DFT results

CaCu₂Si₂(100) surface [I4/mmm], 6.1 Å slab
functional: PBE
avg. NN distance r_NN: 2.489 angstrom
geometric slab thickness excluding atomic radii: 4.415 angstrom
minimum nearest-neighbour distance: 2.341 angstrom

Pt₂Bi₃Sb(0001) surface [R3̄], 11.9 Å slab
functional: r2SCAN
surface energy per unit area: 1.0 J/m^2

gamma-GaSe, sheet, 3 monolayers
functional: r2SCAN+D3(BJ)
average electron effective mass: 0.15 m0

MgZnSe₂(112̄0) surface [R3m], 4.1 Å slab
functional: PBEsol
surface energy per unit area: 0.4 J/m^2

BiSb₃Te₆ [Pm], sheet, layer count 1
functional: PBE+D3(BJ)
cleavage energy: 0.5 J/m^2

InAl3O6 [R3]
functional: PBE
hole effective mass (harmonic mean over directions): 2.255 m0
VRH shear modulus G: 108.4 GPa
aggregate Young's modulus Y (VRH): 275.4 GPa
c11: 384.7 GPa
c12: 151.0 GPa
c13: 99.64 GPa

Fe₂RhCo(110) surface [P4/mmm], 4.1 Å slab
functional: PBEsol
avg. NN distance r_NN: 2.384 angstrom
geometric slab thickness excluding atomic radii: 2.038 angstrom
minimum nearest-neighbour distance: 2.342 angstrom

sulvanite-type Cu₃VSe₄
functional: LDA
theoretical E_gap: 0.8 eV